Al substituting for Cu in RaCuB2O5 (C2) (20% Al) was studied in r²SCAN, where its calculated largest energy gap near the Fermi level equals 1.685 eV and its calculated gap between the highest occupied and lowest unoccupied levels equals 0.000 eV.
A (101)-oriented surface of ThCr2Si2-type Co2LaP2 (film 7.1 angstroms in thickness) was studied in LDA, where its workfunction equals 4.50 eV.